Simulation summary

crystal & case & theory & remark & average length of the stretching bonds [Å] & longitudinal interatomic force constant (Cartesian IFC) of the bond [eV/Å²] & contribution of the assigned motion to the band [%] \\
\hline
α-cristobalite SiO$_{2}$(101) surface with 4.9 single silanol groups per nm² & band of the Si-O stretch of OH bonded to Si (mixed with the rock of CH3 bonded to C; motion of the slab's own bonds; the higher in wavenumber of 2 such; 2 modes per cell) at the reacting site after the step O-SiMe3* + ZnEt2 → O-ZnEt* + SiMe3Et (earlier: SiMe3(NMe2) binds at O-H and loses NMe2 as HNMe2), lateral cell size 1.6 nm² & r2SCAN+rVV10 & the product may have lower forms & 1.627 & 26.5 & 40 \\